Calculated properties

We ran r2SCAN and r2SCAN+rVV10 on orthorhombic O7STe2 (Pmn2_1) (remark: signs depend on the cell's orientation) and found that its r33 (ionic) is 9.26 pm/V, its r23 (ionic) is 5.59 pm/V, its r13 (ionic) is 4.82 pm/V, its r42 (ionic) is 2.19 pm/V and its r51 (ionic) is -0.77 pm/V. We ran r²SCAN on monoclinic CdMgS2 (Cm) and found that its static dielectric constant κ is 7.5. We ran r²SCAN on orthorhombic CuLuS2 (Pnma) (300 K) and found that its κL is 2.0 W/m·K, its isotopically pure κph is 2.0 W/m·K, its lattice thermal conductivity κL for 100 nm grains is 1.4 W/m·K, its lattice thermal diffusivity is 1.0 mm²/s, its volumetric specific heat at constant volume is 1.95 MJ/(m³ K) and its specific-heat-weighted anharmonic phonon linewidth in percent of frequency is 4.5. When electrons as charge carriers in cubic AuBiCa is calculated with r2SCAN+SOC (remark: The undoped crystal's own electrons and holes change the coefficient by 10 μV/K or more up to 10²⁰ per cm³ at 300 K, up to 10²⁰ at 600 K and up to 10²¹ at 900 K, and the second set's often at heavier doping and lower temperature too. Those values hang on the overlap, and on giving electrons and holes the same relaxation time. r2SCAN can close a real gap. HSE06 gives these bands no gap), the maximum PF/τ at 300 K is 7.5 ×10¹⁰ W/(m K² s), the maximum PF/τ at 600 K is 22 ×10¹⁰ W/(m K² s) and the maximum PF/τ at 900 K is 44 ×10¹⁰ W/(m K² s).